monoclinic C14H8Cl4K2O5 in C2/c, monoclinic
functional: r²SCAN+rVV10
elastic constant C46: 2.0 GPa

La4Ir3 in C2/m
functional: r2SCAN
elastic constant C11: 78.3 GPa
elastic constant C12: 53.4 GPa
elastic constant C13: 44.1 GPa
elastic constant C22: 106 GPa
elastic constant C23: 52.3 GPa
elastic constant C33: 98.4 GPa

triclinic C8H18Br4Si2 in P-1, triclinic
functional: r²SCAN+rVV10
elastic constant C44: 4.1 GPa
elastic constant C55: 4.6 GPa
elastic constant C66: 5.4 GPa
elastic constant C14: 0.5 GPa
elastic constant C15: -0.2 GPa
elastic constant C16: 1.3 GPa

orthorhombic K2As2P in Fmmm, orthorhombic
functional: r²SCAN+rVV10
elastic constant C11: 26.1 GPa
elastic constant C12: 16.0 GPa
elastic constant C13: 7.5 GPa
elastic constant C22: 42.2 GPa
elastic constant C23: 12.0 GPa
elastic constant C33: 33.9 GPa

triclinic zinc manganese oxide Zn2Mn9O13 in P-1, triclinic
functional: r²SCAN+U
elastic constant C45: -5.2 GPa
elastic constant C46: 1.4 GPa
elastic constant C56: 2.1 GPa

monoclinic zirconium vanadium palladium arsenide Zr2VPd4As4 in Pm, monoclinic
functional: r2SCAN
elastic constant C44: 57.0 GPa
elastic constant C55: 49.8 GPa
elastic constant C66: 61.9 GPa
elastic constant C15: 8.0 GPa
elastic constant C25: -4.8 GPa
elastic constant C35: 6.9 GPa

RhPd6Pt in P4/mmm
functional: r2SCAN
elastic constant C11: 253 GPa
elastic constant C12: 174 GPa
elastic constant C13: 169 GPa
elastic constant C33: 252 GPa
elastic constant C44: 94.7 GPa
elastic constant C66: 102 GPa

monoclinic hafnium niobium nickel phosphide HfNbNiP in P2_1/m, monoclinic
functional: r2SCAN
elastic constant C46: -15.5 GPa

orthorhombic manganese cobalt rhodium arsenide Mn3Co2RhAs3 in Amm2, orthorhombic
functional: r2SCAN
elastic constant C11: 197 GPa
elastic constant C12: 70.7 GPa
elastic constant C13: 74.1 GPa
elastic constant C22: 187 GPa
elastic constant C23: 81.1 GPa
elastic constant C33: 214 GPa

tetragonal Ti-Mn-Cu compound Ti6MnCu in I4/mmm, tetragonal
functional: r2SCAN
elastic constant C11: 189 GPa
elastic constant C12: 87.9 GPa
elastic constant C13: 86.1 GPa
elastic constant C33: 155 GPa
elastic constant C44: 70.2 GPa
elastic constant C66: 66.9 GPa

C15H15FN2OS in Cc
functional: r²SCAN+rVV10
elastic constant C11: 18.3 GPa
elastic constant C12: 5.9 GPa
elastic constant C13: 4.9 GPa
elastic constant C22: 25.8 GPa
elastic constant C23: 5.1 GPa
elastic constant C33: 43.8 GPa

tetragonal NiScTeO6 in P4_2nm, tetragonal
functional: r²SCAN+U
elastic constant C11: 207 GPa
elastic constant C12: 137 GPa
elastic constant C13: 129 GPa
elastic constant C33: 346 GPa
elastic constant C44: 53.8 GPa
elastic constant C66: 125 GPa

monoclinic Cd3Te2Se in Cc, monoclinic
functional: r²SCAN+rVV10
elastic constant C46: -5.8 GPa

tetragonal YZnSbO in P4/nmm, tetragonal
functional: r2SCAN
elastic constant C11: 170 GPa
elastic constant C12: 31.1 GPa
elastic constant C13: 40.8 GPa
elastic constant C33: 108 GPa
elastic constant C44: 16.0 GPa
elastic constant C66: 32.1 GPa

monoclinic Zn-Ga-Al compound ZnGa8Al2 in C2/m, monoclinic
functional: r2SCAN
elastic constant C46: 6.2 GPa

Y3Cu8Zn in R3m
functional: r2SCAN
elastic constant C11: 148 GPa
elastic constant C12: 79.7 GPa
elastic constant C13: 72.5 GPa
elastic constant C33: 150 GPa
elastic constant C44: 29.6 GPa
elastic constant C14: -0.4 GPa

orthorhombic Ti-V-Mn compound Ti4V3Mn5 in Amm2, orthorhombic
functional: r2SCAN
elastic constant C44: 81.2 GPa
elastic constant C55: 55.3 GPa
elastic constant C66: 59.2 GPa

rhombohedral Ca-Zn compound Ca2Zn17 in R-3m, rhombohedral
functional: r2SCAN
elastic constant C11: 144 GPa
elastic constant C12: 50.8 GPa
elastic constant C13: 41.9 GPa
elastic constant C33: 161 GPa
elastic constant C44: 43.0 GPa
elastic constant C14: -2.3 GPa

triclinic Ni-Al compound Ni13Al2 in P-1, triclinic
functional: r2SCAN
elastic constant C11: 309 GPa
elastic constant C12: 166 GPa
elastic constant C13: 138 GPa
elastic constant C22: 304 GPa
elastic constant C23: 139 GPa
elastic constant C33: 332 GPa

monoclinic Co3O2F4 in P2_1/c, monoclinic
functional: r²SCAN+U
elastic constant C44: 61.9 GPa
elastic constant C55: 58.6 GPa
elastic constant C66: 96.2 GPa
elastic constant C15: -4.8 GPa
elastic constant C25: 5.9 GPa
elastic constant C35: -2.1 GPa

tetragonal perovskite cesium strontium chloride
functional: r²SCAN+rVV10
elastic constant C11: 31.7 GPa
elastic constant C12: 18.9 GPa
elastic constant C13: 15.5 GPa
elastic constant C33: 59.8 GPa
elastic constant C44: 8.0 GPa
elastic constant C66: 16.5 GPa

Li2MnF5 in C2/c
functional: r²SCAN+U
elastic constant C44: 32.1 GPa
elastic constant C55: 30.6 GPa
elastic constant C66: 23.9 GPa
elastic constant C15: 9.0 GPa
elastic constant C25: 3.2 GPa
elastic constant C35: -12.3 GPa

orthorhombic Ti-Rh-Al compound TiRh2Al8 in Immm, orthorhombic
functional: r2SCAN
elastic constant C44: 89.1 GPa
elastic constant C55: 116 GPa
elastic constant C66: 95.8 GPa

Au2Zn3 in Cmcm
functional: r2SCAN
elastic constant C11: 237 GPa
elastic constant C12: 87.7 GPa
elastic constant C13: 91.6 GPa
elastic constant C22: 158 GPa
elastic constant C23: 110 GPa
elastic constant C33: 162 GPa